Nb$_{6}$Ag$_{3}$Hg (Amm2, orthorhombic) was studied in DFT (LDA) (remark: doubtful: it includes the strain energy of another functional's geometry), where its energy of mixing from Nb3Ag2 and Nb3Hg2 in the I4/mmm structure equals -18.61 meV/atom.